Calculated properties

r2SCAN meta-GGA gives Si at the Σ5 (001) twist grain boundary in fcc Cu (solute at the most compressed Cu site of the GB, 1 atom per 0.64 nm²) (remark: this method missed its lab check) a ΔE$_{seg}$ (bulk Cu substitutional reference, negative = exothermic segregation) of 0.01 eV.